[HSE12s+SOC] tetragonal SrGaAlS4 (101) surface [P4/nbm, tetragonal], 9.2 Å thick layer: theoretical smallest direct gap = 3.588 eV